Calculated properties

## tetragonal Be5Te3Se2 [#119], at 300 K
r²SCAN results
intragranular κ_lat along the a axis (grain size 100 nm): 18 W m⁻¹ K⁻¹
phonon thermal conductivity in the b direction inside one 100 nm grain: 18 W m⁻¹ K⁻¹
single-grain lattice thermal conductivity κ_l (c axis, 100 nm grain): 7.9 W m⁻¹ K⁻¹

## monoclinic ZrAsO4 [#8], at 600 K
r²SCAN results
κ-weighted median phonon group velocity for transport along the least conductive direction: 1.6 km s⁻¹
median lifetime of heat-carrying phonons along the direction of lowest thermal conductivity: 3.9 ps